First-principles data

| formula | case | theory | result |
|---|---|---|---|
| gaseous P(SiH3)3 | name: tris(silyl)phosphine | ωB97X-D3(BJ) | P-Si distance (center to ligand) 2.231 Å; Si-P-Si angle 93 degrees |
| gaseous P(SiMe3)Cl2 | - | PBE0-D3(BJ) | P-Si distance (centre to ligand) 2.297 Å; P-Cl distance (centre to ligand) 2.072 Å; intrinsic atomic orbital charge on the central P 0.32 e; Bader charge on the central P 0.49 e |
| gaseous P(SiH3)Cl2 | - | PBE0-D3(BJ) | P-Si distance (centre to ligand) 2.280 Å; P-Cl distance (centre to ligand) 2.066 Å; intrinsic atomic orbital charge on the central P 0.37 e; Bader charge on the central P 0.53 e |